| compound | symmetry | method | remark | result |
|---|---|---|---|---|
| P63/mmc GaS(0001) on P3121 Te(10-10) | - | r²SCAN+rVV10 with HSE06 band edges | - | hole barrier from GaS into Te -1.36 eV; electron barrier from Te into GaS 0.510 eV |
| cubic NaBr(100) on top of orthorhombic Sb2S3(100) | - | r²SCAN+rVV10 | - | work of separation (WoS) 0.191 J/m²; d_min (film–substrate) 3.18 Å; interfacial dipole shift 0.0838 eV |
| orthorhombic LaInO3(110) on top of perovskite GdScO3(110), fit 4 | - | r²SCAN+rVV10 | - | work of separation (WoS) 3.83 J/m²; d_min (film–substrate) 2.08 Å; interfacial dipole shift -0.409 eV |
| cubic CdSe(110) on top of tetragonal LaOBr(001) | - | r²SCAN+rVV10 | - | work of separation (WoS) 0.287 J/m²; d_min (film–substrate) 2.98 Å; interfacial dipole shift 0.165 eV |
| tetragonal BaTe3(001)/orthorhombic Sb2Se3(101) stack | - | r²SCAN+rVV10 with HSE06 band edges | - | hole barrier from BaTe3 into Sb2Se3 0.114 eV; electron barrier from Sb2Se3 into BaTe3 0.156 eV |
| cubic Gd2O3(110) on top of cubic GaP(110) | - | r²SCAN+rVV10 | - | work of separation (WoS) 1.59 J/m²; d_min (film–substrate) 1.90 Å; interfacial dipole shift -2.87 eV |
| cubic KMgF3(110)/cubic GaAs(110) stack, fit 2 | - | r²SCAN+rVV10 with HSE06 band edges | - | hole barrier from KMgF3 into GaAs -6.71 eV; electron barrier from GaAs into KMgF3 1.78 eV |
| rock-salt MgO(100) on top of orthorhombic Sb2Se3(101) | - | r²SCAN+rVV10 | - | work of separation (WoS) 0.252 J/m²; d_min (film–substrate) 2.93 Å; interfacial dipole shift 0.00575 eV |
| cubic Co2MnSi(110) on top of orthorhombic SrZrO3(001) | - | r²SCAN+rVV10 | - | d_min (film–substrate) 1.89 Å; interfacial dipole shift 1.52 eV |
| MAX-phase Zr2InN(0001)/c-BN(111)B, fit 2 | - | r²SCAN+rVV10 with HSE06 band edges | this method failed a lab check: a barrier's change between two metals on one substrate | electron barrier height 2.07 eV; hole barrier height 3.72 eV |
| TlCuTiTe3 | Cmcm | DFT (r2SCAN) | - | ΔEf -0.53 eV per atom |
| InP(100)/Eu interface | - | DFT (r2SCAN) | - | areal energy density of the interface -3.28 J/m² |